{"formula": "fluorinated (111)-oriented bixbyite In₂O₃ surface with 3.4 μ-F per nm²", "case": "surface In atom (bonded to 5 O, and to O of the adsorbate; 1.5 Å below the adsorbate-free surface's top heavy atom) beside reacted acetylacetone (enol) (split into C5H7O2 (on In) and H (on O)), coverage 0.56 per nm²", "xc": "r2SCAN on r2SCAN+rVV10 geometries", "remark": "other products may be lower", "Bader charge on In in the ground state [e]": 1.97, "Bader charge on In in the core-hole state, including the charge of the hole [e]": 2.39}
{"formula": "zinc-blende indium monophosphide", "sg": "F4̄3m", "case": "defect pair of a P monovacancy and a N substitutional on P, charge +1, atom: In with 1 N at 2.18 Å and 2 P at 2.53 to 2.54 Å, 2.2 Å from the defect", "xc": "DFT (r2SCAN)", "ground-state Bader charge of In [e]": 0.92, "Bader charge difference Δq of In (defective minus pristine crystal) [e]": 0.10}
{"formula": "NiAl", "sg": "Pm-3m", "case": "In migration by the vacancy mechanism, starting from In on Ni's site and a vacancy of Ni, whose lowest pair has In moved to Al's site", "xc": "DFT (r2SCAN)", "Bader charge on In in the most stable configuration [e]": -0.05, "μ(In) in the lowest-energy state [Bohr magnetons]": 0, "defect-induced volume change upon relaxation, lowest-energy state [Å3]": 10.1, "closest In-Ni contact in the lowest-energy structure [Å]": 2.54, "closest In-Al contact in the lowest-energy structure [Å]": 2.76}